## nickel chromium sulfide (NiCr<sub>2</sub>S<sub>4</sub>) (space group No. 12)
r2SCAN results
magnetic moment: 1.1 μB per atom